With r2SCAN meta-GGA, we obtain for Pt5B2 in C2/c a surface energy of the most stable facet and termination in the B-rich limit of 1.39 J/m² and a work function of the most stable termination of the lowest-energy surface in the B-rich limit of 5.46 eV. Calculations on cobalt monoboride in Pnma with r2SCAN meta-GGA yield a surface energy of the most stable facet and termination in the B-rich limit of 2.43 J/m² and a work function of the most stable termination of the lowest-energy surface in the B-rich limit of 5.33 eV. With r2SCAN meta-GGA, we obtain for AlB2-type titanium diboride a surface energy of the most stable facet and termination in the B-rich limit of 3.24 J/m² and a work function of the most stable termination of the lowest-energy surface in the B-rich limit of 4.53 eV. Calculations on WTiB in Cmcm with r2SCAN meta-GGA yield a surface energy of the most stable facet and termination in the B-rich limit of 2.15 J/m² and a work function of the most stable termination of the lowest-energy surface in the B-rich limit of 3.35 eV.